Relaxed structures from a DFT study of Si on N's site at the coherent twin boundary through the cations on (111) in HfN (Fm-3m)

They can include metastable forms and reference structures, such as a clean host or a free molecule. Learned potentials proposed many of the starting structures, and made any amorphous part.

A guest at one site (Hf126N125Si), relaxed in r2SCAN with forces of up to 0.10 eV/Å left:
252
Lattice="9.6 0 0 -4.8 8.3139 0 0 0 36.7369" pbc="T T T"
Hf 1.605 0.927 1.214
Hf 4.8 0.935 1.216
Hf 7.995 0.927 1.214
Hf 0 3.693 1.227
Hf 3.21 3.689 1.216
Hf 6.39 3.689 1.216
Hf -1.601 6.467 1.227
Hf 1.601 6.467 1.227
Hf 4.8 6.46 1.214
N 0 1.837 2.518
N 3.192 1.843 2.525
N 6.408 1.843 2.525
N -1.606 4.615 2.5
N 1.606 4.615 2.5
N 4.8 4.628 2.525
N -3.21 7.396 2.518
N 0 7.397 2.5
N 3.21 7.396 2.518
Hf 0 0 3.834
Hf -1.599 2.787 3.814
Hf 1.599 2.787 3.814
Hf 4.8 2.771 3.814
Hf -3.186 5.535 3.814
Hf 0 5.543 3.798
Hf 3.186 5.535 3.814
Hf -1.586 8.305 3.814
Hf 1.586 8.305 3.814
N 1.628 0.94 5.113
N 7.972 0.94 5.113
N 0 3.72 5.13
N 4.8 6.434 5.113
N -1.578 6.454 5.13
N 1.578 6.454 5.13
N 4.8 0.937 5.161
N 3.211 3.689 5.161
N 6.389 3.689 5.161
Hf 0 1.908 6.407
Hf -3.148 7.36 6.407
Hf 3.148 7.36 6.407
Hf 3.191 1.842 6.458
Hf 6.409 1.842 6.458
Hf -1.601 4.618 6.451
Hf 1.601 4.618 6.451
Hf 4.8 4.629 6.458
Hf 0 7.391 6.451
N -1.625 2.819 7.733
N 1.625 2.819 7.733
N 4.8 2.771 7.707
N -3.171 5.497 7.733
N 0 5.543 7.73
N 3.171 5.497 7.733
N -1.546 8.312 7.733
N 1.546 8.312 7.733
Si 0 0 7.898
Hf 4.8 0.937 9.131
Hf 0 3.707 9.128
Hf 3.212 3.688 9.131
Hf 6.388 3.688 9.131
Hf -1.59 6.46 9.128
Hf 1.59 6.46 9.128
Hf 1.766 1.02 9.183
Hf 7.834 1.02 9.183
Hf 4.8 6.275 9.183
N -1.588 2.804 10.546
N 1.588 2.804 10.546
N 4.8 2.771 10.545
N -3.166 5.536 10.546
N 0 5.543 10.515
N 3.166 5.536 10.546
N -1.578 8.288 10.546
N 1.578 8.288 10.546
N 0 0 10.622
Hf 0 1.846 11.8
Hf 3.204 1.85 11.808
Hf 6.396 1.85 11.808
Hf -1.594 4.622 11.799
Hf 1.594 4.622 11.799
Hf 4.8 4.615 11.808
Hf -3.202 7.391 11.8
Hf 0 7.384 11.799
Hf 3.202 7.391 11.8
N 1.601 0.924 13.096
N 4.8 0.925 13.094
N 7.999 0.924 13.096
N 0 3.686 13.096
N 3.201 3.695 13.094
N 6.399 3.695 13.094
N -1.608 6.471 13.096
N 1.608 6.471 13.096
N 4.8 6.465 13.096
Hf 0 0 14.419
Hf -1.601 2.777 14.421
Hf 1.601 2.777 14.421
Hf 4.8 2.771 14.426
Hf -3.196 5.539 14.421
Hf 0 5.543 14.422
Hf 3.196 5.539 14.421
Hf -1.595 8.312 14.421
Hf 1.595 8.312 14.421
N 0 1.846 15.723
N 3.197 1.846 15.719
N 6.403 1.846 15.719
N -1.6 4.619 15.728
N 1.6 4.619 15.728
N 4.8 4.623 15.719
N -3.201 7.391 15.723
N 0 7.39 15.728
N 3.201 7.391 15.723
Hf 1.603 0.925 17.019
Hf 4.8 0.928 17.017
Hf 7.997 0.925 17.019
Hf 0 3.693 17.015
Hf 3.203 3.693 17.017
Hf 6.397 3.693 17.017
Hf -1.601 6.467 17.015
Hf 1.601 6.467 17.015
Hf 4.8 6.463 17.019
N 0 0 18.321
N -1.598 2.774 18.324
N 1.598 2.774 18.324
N 4.8 2.771 18.328
N -3.197 5.543 18.324
N 0 5.543 18.32
N 3.197 5.543 18.324
N -1.599 8.311 18.324
N 1.599 8.311 18.324
Hf 0 1.846 19.631
Hf 3.199 1.847 19.629
Hf 6.401 1.847 19.629
Hf -1.6 4.619 19.631
Hf 1.6 4.619 19.631
Hf 4.8 4.62 19.629
Hf -3.201 7.391 19.631
Hf 0 7.39 19.631
Hf 3.201 7.391 19.631
N 1.601 0.924 20.924
N 4.8 0.927 20.923
N 7.999 0.924 20.924
N 0 3.695 20.923
N 3.202 3.694 20.923
N 6.398 3.694 20.923
N -1.6 6.467 20.923
N 1.6 6.467 20.923
N 4.8 6.465 20.924
Hf 0 0 22.224
Hf -1.599 2.773 22.225
Hf 1.599 2.773 22.225
Hf 4.8 2.771 22.227
Hf -3.198 5.542 22.225
Hf 0 5.543 22.225
Hf 3.198 5.542 22.225
Hf -1.599 8.313 22.225
Hf 1.599 8.313 22.225
N 0 1.845 23.555
N 3.198 1.846 23.55
N 6.402 1.846 23.55
N -1.6 4.619 23.553
N 1.6 4.619 23.553
N 4.8 4.621 23.55
N -3.202 7.391 23.555
N 0 7.39 23.553
N 3.202 7.391 23.555
Hf 1.602 0.925 24.844
Hf 4.8 0.926 24.84
Hf 7.998 0.925 24.844
Hf 0 3.696 24.841
Hf 3.202 3.694 24.84
Hf 6.398 3.694 24.84
Hf -1.599 6.466 24.841
Hf 1.599 6.466 24.841
Hf 4.8 6.464 24.844
N 0 0 26.099
N 3.2 0 26.099
N 6.4 0 26.099
N -1.6 2.772 26.099
N 1.6 2.772 26.099
N 4.8 2.771 26.102
N -3.199 5.543 26.099
N 0 5.543 26.099
N 3.199 5.543 26.099
Hf 0 1.847 27.486
Hf 3.2 1.847 27.486
Hf 6.4 1.847 27.486
Hf -1.6 4.619 27.487
Hf 1.6 4.619 27.487
Hf 4.8 4.619 27.486
Hf -3.2 7.39 27.486
Hf 0 7.39 27.487
Hf 3.2 7.39 27.486
N 0 0 28.878
N -1.598 2.773 28.874
N 1.598 2.773 28.874
N 4.8 2.771 28.871
N -3.198 5.543 28.874
N 0 5.543 28.869
N 3.198 5.543 28.874
N -1.599 8.312 28.874
N 1.599 8.312 28.874
Hf 1.604 0.926 30.125
Hf 4.8 0.926 30.131
Hf 7.996 0.926 30.125
Hf 0 3.7 30.134
Hf 3.202 3.694 30.131
Hf 6.398 3.694 30.131
Hf -1.596 6.464 30.134
Hf 1.596 6.464 30.134
Hf 4.8 6.461 30.125
N 0 1.837 31.417
N 3.196 1.845 31.423
N 6.404 1.845 31.423
N -1.601 4.618 31.418
N 1.601 4.618 31.418
N 4.8 4.624 31.423
N -3.209 7.395 31.417
N 0 7.392 31.418
N 3.209 7.395 31.417
Hf -1.597 2.777 32.748
Hf 1.597 2.777 32.748
Hf 4.8 2.771 32.743
Hf -3.193 5.542 32.748
Hf 0 5.543 32.747
Hf 3.193 5.542 32.748
Hf -1.596 8.308 32.748
Hf 1.596 8.308 32.748
Hf 0 0 32.758
N 1.605 0.927 34.042
N 4.8 0.931 34.05
N 7.995 0.927 34.042
N 3.206 3.692 34.05
N 6.394 3.692 34.05
N 4.8 6.46 34.042
N 0 3.694 34.055
N -1.601 6.467 34.055
N 1.601 6.467 34.055
Hf 0 1.839 35.341
Hf 3.197 1.846 35.347
Hf 6.403 1.846 35.347
Hf -1.602 4.617 35.337
Hf 1.602 4.617 35.337
Hf 4.8 4.623 35.347
Hf -3.207 7.394 35.341
Hf 0 7.393 35.337
Hf 3.207 7.394 35.341
N -1.595 2.777 36.648
N 1.595 2.777 36.648
N 4.8 2.771 36.636
N -3.192 5.544 36.648
N 0 5.543 36.646
N 3.192 5.544 36.648
N -1.597 8.307 36.648
N 1.597 8.307 36.648
N 0 0 36.662

A guest at one site (Hf126N125Si), relaxed in r2SCAN:
252
Lattice="9.6 0 0 -4.8 8.3139 0 0 0 36.7369" pbc="T T T"
Hf 1.6 0.924 1.23
Hf 4.817 0.932 1.204
Hf 7.983 0.932 1.204
Hf -0.016 3.706 1.204
Hf 3.216 3.706 1.204
Hf 6.4 3.695 1.217
Hf -1.598 6.447 1.204
Hf 4.798 6.447 1.204
Hf 1.6 6.466 1.196
N -0.018 1.858 2.485
N 3.218 1.858 2.485
N 6.4 1.855 2.537
N -1.607 4.615 2.537
N 4.807 4.615 2.537
N 1.6 4.657 2.46
N -3.2 7.37 2.485
N 0.033 7.371 2.46
N 3.167 7.371 2.46
Hf -1.584 2.762 3.833
Hf 4.784 2.762 3.833
Hf 1.6 2.897 3.767
Hf -3.2 5.561 3.833
Hf 0.014 5.551 3.826
Hf 3.186 5.551 3.826
Hf -1.492 8.251 3.767
Hf 1.6 8.298 3.826
Hf 4.692 8.251 3.767
Si 1.6 0.924 5.146
N 4.848 0.94 5.184
N 7.952 0.94 5.184
N -0.038 3.729 5.184
N 3.238 3.729 5.184
N 6.4 3.695 5.18
N -1.59 6.416 5.184
N 4.79 6.416 5.184
N 1.6 6.466 5.189
Hf 6.4 1.838 6.497
Hf -1.592 4.623 6.497
Hf 1.6 4.612 6.465
Hf 4.792 4.623 6.497
Hf -0.006 7.394 6.465
Hf 3.206 7.394 6.465
Hf -0.07 1.888 6.592
Hf 3.27 1.888 6.592
Hf -3.2 7.309 6.592
N 1.6 2.807 7.792
N 4.847 2.798 7.788
N 7.953 2.798 7.788
N 0.007 5.547 7.751
N 3.193 5.547 7.751
N 6.4 5.489 7.788
N -1.569 8.296 7.792
N 1.6 8.305 7.751
N 4.769 8.296 7.792
Hf 1.6 6.466 9.144
Hf 1.6 0.924 9.153
Hf 4.806 0.916 9.162
Hf 7.994 0.916 9.162
Hf 0.004 3.704 9.162
Hf 3.196 3.704 9.162
Hf 6.4 3.695 9.168
Hf -1.59 6.465 9.162
Hf 4.79 6.465 9.162
N 0.002 0.001 10.55
N 3.198 0.001 10.55
N 6.4 -0.001 10.542
N 1.6 2.769 10.55
N 0.001 5.543 10.542
N 3.199 5.543 10.542
N -1.596 2.769 10.552
N 4.796 2.769 10.552
N -3.2 5.548 10.552
Hf 0.001 1.847 11.81
Hf 3.199 1.847 11.81
Hf 6.4 1.847 11.808
Hf -1.6 4.619 11.808
Hf 1.6 4.622 11.8
Hf 4.8 4.619 11.808
Hf -3.2 7.391 11.81
Hf 0.002 7.389 11.8
Hf 3.198 7.389 11.8
N 1.6 0.924 13.096
N 4.798 0.921 13.093
N 8.002 0.921 13.093
N 0.003 3.695 13.093
N 3.197 3.695 13.093
N 6.4 3.695 13.09
N -1.599 6.469 13.093
N 1.6 6.466 13.096
N 4.799 6.469 13.093
Hf 0 0 14.423
Hf 3.2 0 14.423
Hf 6.4 0.002 14.418
Hf 1.6 2.771 14.423
Hf 4.802 2.773 14.419
Hf 7.998 2.773 14.419
Hf -0.002 5.541 14.418
Hf 3.202 5.541 14.418
Hf 6.4 5.54 14.419
N -0.001 1.848 15.721
N 3.201 1.848 15.721
N 6.4 1.846 15.723
N -1.599 4.62 15.723
N 1.6 4.621 15.72
N 4.799 4.62 15.723
N -3.2 7.389 15.721
N 0.002 7.389 15.72
N 3.198 7.389 15.72
Hf 1.6 0.924 17.015
Hf 4.798 0.924 17.014
Hf 8.002 0.924 17.014
Hf 0.001 3.693 17.014
Hf 3.199 3.693 17.014
Hf 6.4 3.695 17.013
Hf -1.601 6.468 17.014
Hf 1.6 6.466 17.014
Hf 4.801 6.468 17.014
N 0 0 18.322
N 3.2 0 18.322
N 6.4 0.001 18.319
N -1.601 2.772 18.32
N 1.6 2.772 18.322
N 4.801 2.772 18.32
N -3.2 5.541 18.32
N -0.001 5.542 18.319
N 3.201 5.542 18.319
Hf -0.001 1.848 19.625
Hf 3.201 1.848 19.625
Hf 6.4 1.847 19.626
Hf -1.599 4.619 19.626
Hf 1.6 4.62 19.626
Hf 4.8 4.619 19.626
Hf -3.2 7.389 19.625
Hf 0.001 7.389 19.626
Hf 3.199 7.389 19.626
N 1.6 0.924 20.917
N 4.799 0.923 20.918
N 8.001 0.923 20.918
N 0.001 3.694 20.918
N 3.199 3.694 20.918
N 6.4 3.695 20.917
N -1.6 6.467 20.918
N 1.6 6.466 20.921
N 4.8 6.467 20.918
Hf 0.001 0 22.221
Hf 3.199 0 22.221
Hf 6.4 0.002 22.219
Hf -1.601 2.772 22.221
Hf 1.6 2.77 22.221
Hf 4.801 2.772 22.221
Hf -3.2 5.542 22.221
Hf -0.002 5.542 22.219
Hf 3.202 5.542 22.219
N 0 1.848 23.547
N 3.2 1.848 23.547
N 6.4 1.846 23.547
N -1.599 4.62 23.547
N 1.6 4.621 23.546
N 4.799 4.62 23.547
N -3.2 7.39 23.547
N 0.002 7.389 23.546
N 3.198 7.389 23.546
Hf 1.6 0.924 24.834
Hf 4.8 0.924 24.834
Hf 8 0.924 24.834
Hf 0 3.695 24.834
Hf 3.2 3.695 24.834
Hf 6.4 3.695 24.829
Hf -1.6 6.466 24.834
Hf 1.6 6.466 24.835
Hf 4.8 6.466 24.834
N 0 0 26.093
N 3.2 0 26.093
N 6.4 0 26.092
N 1.6 2.771 26.093
N 4.801 2.772 26.094
N 7.999 2.772 26.094
N 0 5.543 26.092
N 3.2 5.543 26.092
N 6.4 5.541 26.094
Hf 0 1.847 27.479
Hf 3.2 1.847 27.479
Hf 6.4 1.848 27.479
Hf -1.6 4.619 27.479
Hf 1.6 4.619 27.478
Hf 4.8 4.619 27.479
Hf -3.2 7.39 27.479
Hf 0 7.39 27.478
Hf 3.2 7.39 27.478
N 0.001 0 28.866
N 3.199 0 28.866
N -1.598 2.77 28.868
N 1.6 2.771 28.866
N 4.798 2.77 28.868
N -3.2 5.545 28.868
N 0.003 5.544 28.863
N 3.197 5.544 28.863
N 1.6 8.311 28.863
Hf 1.6 0.924 30.118
Hf 4.802 0.921 30.119
Hf 7.998 0.921 30.119
Hf 0.002 3.698 30.119
Hf 3.198 3.698 30.119
Hf 6.4 3.695 30.108
Hf -1.596 6.466 30.119
Hf 1.6 6.466 30.128
Hf 4.796 6.466 30.119
N 0.001 1.847 31.409
N 3.199 1.847 31.409
N 6.4 1.854 31.411
N -1.606 4.615 31.411
N 1.6 4.611 31.41
N 4.806 4.615 31.411
N -3.2 7.392 31.409
N -0.007 7.394 31.41
N 3.207 7.394 31.41
Hf 0.001 0.001 32.742
Hf 3.199 0.001 32.742
Hf -1.597 2.769 32.741
Hf 1.6 2.77 32.742
Hf 4.797 2.769 32.741
Hf -3.2 5.546 32.741
Hf 0.007 5.547 32.735
Hf 3.193 5.547 32.735
Hf 1.6 8.306 32.735
N 1.6 0.924 34.037
N 4.805 0.926 34.036
N 7.995 0.926 34.036
N -0.005 3.698 34.036
N 3.205 3.698 34.036
N 6.4 3.695 34.029
N -1.6 6.46 34.036
N 1.6 6.466 34.046
N 4.8 6.46 34.036
Hf 0.004 1.845 35.33
Hf 3.196 1.845 35.33
Hf 6.4 1.856 35.334
Hf -1.607 4.615 35.334
Hf 1.6 4.611 35.324
Hf 4.807 4.615 35.334
Hf -3.2 7.395 35.33
Hf -0.007 7.394 35.324
Hf 3.207 7.394 35.324
N -1.594 2.768 36.639
N 4.794 2.768 36.639
N -3.2 5.549 36.639
N 0.002 5.544 36.622
N 3.198 5.544 36.622
N 1.6 8.312 36.622
N 0.001 0 36.651
N 3.199 0 36.651
N 1.6 2.771 36.651

A guest at one site (Hf126N125Si), relaxed in r2SCAN:
252
Lattice="9.6 0 0 -4.8 8.3139 0 0 0 36.7369" pbc="T T T"
Hf 1.511 0.872 1.157
Hf 4.889 0.872 1.157
Hf 8 0.918 1.22
Hf 0.016 3.686 1.241
Hf 6.384 3.686 1.241
Hf 3.2 3.798 1.157
Hf -1.6 6.485 1.241
Hf 1.605 6.469 1.22
Hf 4.795 6.469 1.22
N -0.054 1.844 2.541
N 6.454 1.844 2.541
N -1.6 4.619 2.524
N 1.576 4.667 2.541
N 4.824 4.667 2.541
N -3.23 7.345 2.541
N 0.03 7.345 2.541
Si 3.2 1.848 2.558
N 3.2 7.39 2.558
Hf 0.018 0.01 3.853
Hf 6.382 0.01 3.853
Hf -1.6 2.785 3.874
Hf 1.496 2.831 3.931
Hf 4.904 2.831 3.931
Hf -3.188 5.536 3.874
Hf -0.012 5.536 3.874
Hf 3.2 5.522 3.853
Hf -1.6 8.194 3.931
N 1.575 0.909 5.24
N 4.825 0.909 5.24
N 8 0.909 5.195
N 3.2 3.724 5.24
N 1.613 6.474 5.195
N 4.787 6.474 5.195
N -0.032 3.714 5.255
N 6.432 3.714 5.255
N -1.6 6.429 5.255
Hf -0.008 1.849 6.514
Hf 3.2 1.848 6.483
Hf 6.408 1.849 6.514
Hf -1.6 4.619 6.528
Hf 1.595 4.625 6.514
Hf 4.805 4.625 6.514
Hf -3.203 7.383 6.514
Hf 0.003 7.383 6.514
Hf 3.2 7.39 6.506
N -0.001 0 7.762
N 3.2 0.005 7.762
N 6.401 0 7.762
N 1.605 2.769 7.762
N 4.795 2.769 7.762
N 8 2.765 7.781
N 0.006 5.546 7.781
N 3.2 5.543 7.762
N 6.394 5.546 7.781
Hf 1.602 0.925 9.153
Hf 4.798 0.925 9.153
Hf 8 0.921 9.156
Hf 0.002 3.694 9.158
Hf 3.2 3.693 9.153
Hf 6.398 3.694 9.158
Hf -1.6 6.469 9.158
Hf 1.602 6.468 9.156
Hf 4.798 6.468 9.156
N 3.2 -0.001 10.541
N 6.401 -0.001 10.54
N 9.599 -0.001 10.54
N -1.6 2.772 10.545
N 1.6 2.772 10.541
N 4.801 2.772 10.541
N -3.2 5.542 10.545
N -0.001 5.542 10.545
N 3.2 5.544 10.54
Hf -0.001 1.846 11.798
Hf 3.2 1.848 11.792
Hf 6.401 1.846 11.798
Hf -1.6 4.619 11.802
Hf 1.601 4.62 11.798
Hf 4.799 4.62 11.798
Hf -3.201 7.39 11.798
Hf 0.001 7.39 11.798
Hf 3.2 7.39 11.806
N 1.603 0.925 13.087
N 4.798 0.925 13.087
N 8 0.927 13.086
N 0 3.695 13.087
N 3.2 3.692 13.087
N 6.4 3.695 13.087
N -1.6 6.467 13.087
N 1.597 6.465 13.086
N 4.803 6.465 13.086
Hf -1.6 2.771 14.415
Hf 1.599 2.772 14.415
Hf 4.801 2.772 14.415
Hf -3.201 5.543 14.415
Hf 0.001 5.543 14.415
Hf 3.2 5.545 14.412
Hf -1.6 8.313 14.415
Hf 1.602 8.313 14.412
Hf 4.798 8.313 14.412
N 0.001 1.846 15.715
N 3.2 1.848 15.713
N 6.399 1.846 15.715
N -1.6 4.619 15.715
N 1.602 4.619 15.715
N 4.798 4.619 15.715
N -3.201 7.391 15.715
N 0.001 7.391 15.715
N 3.2 7.39 15.719
Hf 1.601 0.924 17.007
Hf 4.799 0.924 17.007
Hf 8 0.926 17.007
Hf -0.001 3.695 17.006
Hf 3.2 3.694 17.007
Hf 6.401 3.695 17.006
Hf -1.6 6.466 17.006
Hf 1.598 6.465 17.007
Hf 4.802 6.465 17.007
N 6.401 -0.001 18.312
N 9.599 -0.001 18.312
N -1.6 2.772 18.315
N 1.599 2.772 18.312
N 4.801 2.772 18.312
N -3.2 5.542 18.315
N 0 5.542 18.315
N 3.2 5.544 18.312
N -1.6 8.313 18.312
Hf 0.001 1.847 19.619
Hf 3.2 1.848 19.618
Hf 6.399 1.847 19.619
Hf -1.6 4.619 19.619
Hf 1.602 4.618 19.619
Hf 4.798 4.618 19.619
Hf -3.2 7.392 19.619
Hf 0 7.392 19.619
Hf 3.2 7.39 19.62
N 1.601 0.924 20.913
N 4.799 0.924 20.913
N 8 0.924 20.91
N -0.001 3.696 20.91
N 3.2 3.694 20.913
N 6.401 3.696 20.91
N -1.6 6.465 20.91
N 1.599 6.466 20.91
N 4.801 6.466 20.91
Hf 6.401 -0.001 22.212
Hf 9.599 -0.001 22.212
Hf -1.6 2.772 22.213
Hf 1.598 2.772 22.211
Hf 4.802 2.772 22.211
Hf -3.2 5.542 22.213
Hf 0 5.542 22.213
Hf 3.2 5.544 22.212
Hf -1.6 8.312 22.211
N 0.001 1.847 23.539
N 3.2 1.848 23.537
N 6.399 1.847 23.539
N -1.6 4.619 23.539
N 1.601 4.618 23.539
N 4.799 4.618 23.539
N -3.2 7.392 23.539
N 0 7.392 23.539
N 3.2 7.39 23.541
Hf 1.6 0.924 24.828
Hf 4.8 0.924 24.828
Hf 8 0.925 24.826
Hf -0.001 3.696 24.827
Hf 3.2 3.695 24.828
Hf 6.401 3.696 24.827
Hf -1.6 6.465 24.827
Hf 1.599 6.466 24.826
Hf 4.801 6.466 24.826
N 3.2 0 26.083
N 6.401 0 26.085
N 9.599 0 26.085
N -1.6 2.77 26.084
N 1.6 2.771 26.083
N 4.8 2.771 26.083
N -3.201 5.543 26.084
N 0.001 5.543 26.084
N 3.2 5.543 26.085
Hf 0 1.848 27.47
Hf 3.2 1.848 27.471
Hf 6.4 1.848 27.47
Hf -1.6 4.619 27.47
Hf 1.6 4.619 27.47
Hf 4.8 4.619 27.47
Hf -3.2 7.39 27.47
Hf 0 7.39 27.47
Hf 3.2 7.39 27.471
N 0.002 0.001 28.86
N 6.398 0.001 28.86
N -1.6 2.775 28.856
N 1.599 2.772 28.855
N 4.801 2.772 28.855
N -3.197 5.541 28.856
N -0.003 5.541 28.856
N 3.2 5.541 28.86
N -1.6 8.313 28.855
Hf 1.606 0.927 30.114
Hf 4.794 0.927 30.114
Hf 8 0.929 30.104
Hf 0.001 3.694 30.12
Hf 3.2 3.688 30.114
Hf 6.399 3.694 30.12
Hf -1.6 6.468 30.12
Hf 1.595 6.464 30.104
Hf 4.805 6.464 30.104
N -0.007 1.84 31.401
N 3.2 1.848 31.412
N 6.407 1.84 31.401
N -1.6 4.619 31.392
N 1.603 4.629 31.401
N 4.797 4.629 31.401
N -3.21 7.388 31.401
N 0.01 7.388 31.401
N 3.2 7.39 31.401
Hf 0.009 0.005 32.733
Hf 6.391 0.005 32.733
Hf -1.6 2.785 32.73
Hf 1.596 2.773 32.725
Hf 4.804 2.773 32.725
Hf -3.188 5.536 32.73
Hf -0.012 5.536 32.73
Hf 3.2 5.533 32.733
Hf -1.6 8.31 32.725
N 1.608 0.928 34.039
N 4.792 0.928 34.039
N 8 0.926 34.011
N 0.005 3.692 34.041
N 3.2 3.686 34.039
N 6.395 3.692 34.041
N -1.6 6.473 34.041
N 1.598 6.465 34.011
N 4.802 6.465 34.011
Hf -0.014 1.846 35.324
Hf 6.414 1.846 35.324
Hf -1.6 4.619 35.33
Hf 1.594 4.632 35.324
Hf 4.806 4.632 35.324
Hf -3.209 7.378 35.324
Hf 0.009 7.378 35.324
Hf 3.2 7.39 35.307
Hf 3.2 1.848 35.35
N 1.573 2.787 36.607
N 4.827 2.787 36.607
N 3.2 5.584 36.605
N -1.6 8.283 36.607
N 1.635 8.293 36.605
N 4.765 8.293 36.605
N -1.6 2.785 36.66
N -3.188 5.536 36.66
N -0.012 5.536 36.66
